PBEsol predicts that Si: the Si(001) surface with 1 B, 2 P and 2 H added, and 2 Si removed, structure c8e555 has a net change in energy since the start of -0.62 eV.

r²SCAN predicts that Rh3Te (I4/mmm) has a V/N of 19.3 A^3/atom.

GGA-PBE gives the Cl-Si(O)-Si-CH3 surface dimer at ε = +1% a strain plus steric repulsion energy of 0.93 eV per dimer and an electron removal energy of 4.91 eV.

B3LYP-D3(BJ) energies with OrbMol vibrations in transition-state theory gives (methylamino)trimethylsilane at 240 °C a log10 of the selectivity toward oxide of 8.84.